{"compound": "Cd6MgZnS6Se2", "space_group": "Fmm2", "method": "HSE06", "excess enthalpy over a mechanical mixture of Pmm2 Cd3ZnS3Se and Pmm2 Cd3MgS3Se [meV atom⁻¹]": -0.245}